[GGA-PBEsol] lone cobalt adatom on a pseudomorphic Ni monolayer film on Ru(0001) (remark: the added element's arrangement is assumed): energy in the hcp hollow less that in the fcc hollow = -0.239 eV